DFT results

We ran DFT-r2SCAN on RbIn4 (I4/mmm) and found that its λ at the reflectance dip is 410 nm and its dip reflectivity R<sub>dip</sub> is 52 %.

We ran DFT-HSE06 on C<sub>8</sub>H<sub>6</sub>Br<sub>2</sub>CuN<sub>2</sub> (C2/m) and found that its theoretical E<sub>g</sub>^dir is 2.69 eV.

We ran DFT-r2SCAN on NbLaSi<sub>3</sub> (P6<sub>3</sub>/mmc) and found that its elastic tensor component C<sub>11</sub> is 240 GPa, its elastic tensor component C<sub>12</sub> is 79.1 GPa, its elastic tensor component C<sub>13</sub> is 59.5 GPa, its elastic tensor component C<sub>33</sub> is 211 GPa and its elastic tensor component C<sub>44</sub> is 77.3 GPa.

When Ca<sub>2</sub>SrF (Fd-3m) is calculated with r2SCAN+rVV10, the bulk elastic modulus is 26 GPa.

We ran DFT-r2SCAN on Fe<sub>2</sub>SbTe<sub>3</sub> (Pm) and found that its largest sphere-integrated spin magnetic moment is 1.45 μB.

We ran DFT-r2SCAN on Zn<sub>6</sub>Cu<sub>8</sub>Mn (R-3) and found that its avg. Bader charge (Mn) is 0.53 e, its avg. Bader charge (Cu) is -0.12 e and its avg. Bader charge (Zn) is 0.08 e.

Experimentally, Tl2SiS3 (P-1) has a band gap of 2.6 eV. When Tl2SiS3 (C2/m) is calculated with DFT-HSE06, the theoretical E<sub>g</sub>^dir is 2.52 eV, the bandgap calculated with spin–orbit coupling (SOC) is 2.35 eV and the theoretical min. direct gap (incl. SOC) is 2.36 eV.

We ran DFT-HSE06 on α-NaTiO<sub>5</sub>P and found that its theoretical VBM–CBM gap is 4.9 eV.

We ran r2SCAN+rVV10 on C<sub>14</sub>H<sub>10</sub>O<sub>5</sub> (C2/c) and found that its theoretical VBM–CBM gap is 3.1 eV.

We ran DFT-r2SCAN on Eu(SCN)2 (C2/c) and found that its mean atoms-in-molecules (AIM) basin volume for Eu is 19.5 Å^3, its mean atoms-in-molecules (AIM) basin volume for C is 10.0 Å^3, its mean atoms-in-molecules (AIM) basin volume for N is 17.7 Å^3 and its mean atoms-in-molecules (AIM) basin volume for S is 27.0 Å^3.

When Pb3RuO7 (Cmmm) is calculated with DFT-r2SCAN, the density of states at the Fermi level with spin-orbit coupling is 0.18 per eV per atom.

When Fe<sub>5</sub>MoHf<sub>2</sub>B<sub>2</sub> (P4/mbm) is calculated with DFT-r2SCAN, the bandgap calculated with spin–orbit coupling (SOC) is 0.00 eV.

We ran DFT-r2SCAN on HfBa<sub>2</sub>F<sub>8</sub> (Pnma) and found that its ΔE<sub>f</sub> is -4.2 eV/atom.

When Sc2Mg2Ru (I4/mmm) is calculated with DFT-r2SCAN, the cell volume per atom is 21 A^3/atom.

In the lab, Fe2Si (phase not stated) shows a formation enthalpy of -77.9 kJ/mol. When diiron silicide (Cmcm) is calculated with DFT-r2SCAN, the ΔE<sub>f</sub> is -0.2 eV/atom.

We ran DFT-r2SCAN on PtCuLa<sub>2</sub>O<sub>6</sub> (P2<sub>1</sub>/m) and found that its DOS effective mass m<sub>d</sub>* of the conduction band is 3.1 m0, its N<sub>C</sub> (300 K) is 1.3e+20 per cm³, its energy difference from the first conduction band to the next with the same spin is 0.00 eV, its effective mass of holes is 1.9 m0, its hole DOS effective mass is 3.2 m0 and its effective density of states for holes at T = 300 K is 1.5e+20 per cm³.

We ran DFT-r2SCAN on Sn<sub>2</sub>Sr<sub>3</sub>Ba (Pmc2<sub>1</sub>) and found that its elastic tensor component C<sub>44</sub> is 15.5 GPa, its elastic tensor component C<sub>55</sub> is 22.3 GPa and its elastic tensor component C<sub>66</sub> is 15.9 GPa.

We ran DFT-r2SCAN on Mo<sub>7</sub>W<sub>5</sub> (C2/m) and found that its ε″ (interband, 0.5 eV) is 24, its ε″ (interband, 0.75 eV) is 24, its ε″ (interband, 1 eV) is 21, its ε″ (interband, 1.25 eV) is 18, its ε″ (interband, 1.5 eV) is 20 and its ε″ (interband, 2 eV) is 29.

We ran DFT-r2SCAN on GaTi<sub>5</sub>Sb<sub>2</sub> (I4/mcm) and found that its mean atoms-in-molecules (AIM) basin volume for Ti is 12.7 Å^3, its mean atoms-in-molecules (AIM) basin volume for Ga is 20.7 Å^3 and its mean atoms-in-molecules (AIM) basin volume for Sb is 28.4 Å^3.

We ran DFT-r2SCAN on NpRa<sub>2</sub>NaO<sub>6</sub> (Fm-3m) and found that its avg. Bader charge (Na) is 0.87 e, its avg. Bader charge (Ra) is 1.66 e, its avg. Bader charge (Np) is 2.84 e and its avg. Bader charge (O) is -1.17 e.

We ran r2SCAN+SOC on bismuth trioxide (Pbcn) and found that its SOC-induced valence-band spin splitting is 0.00 meV, its valence-band linear Rashba/Dresselhaus spin-splitting coefficient is 0.00 eV Å, its conduction-band spin splitting is 0.00 meV and its spin-splitting strength α in the conduction band is 0.00 eV Å.

When Cs<sub>2</sub>TiO<sub>8</sub>P<sub>2</sub> (Pnma) is calculated with DFT-r2SCAN, the hole effective mass along the b axis is 2.7 m0.

We ran r2SCAN+rVV10 on Np<sub>2</sub>Tl<sub>3</sub>RbSe<sub>6</sub> (C2/m) and found that its largest sphere-integrated spin magnetic moment is 3.05 μB.

We ran r2SCAN+U on MoInSrF<sub>6</sub> (P-31c) and found that its bandgap pressure coefficient α<sub>P</sub> is -371 meV/GPa, its theoretical derivative of the band gap with respect to ln V is 4.68 eV, its d ln M/d ln V is 0.01 and its incompressibility K is 12.6 GPa.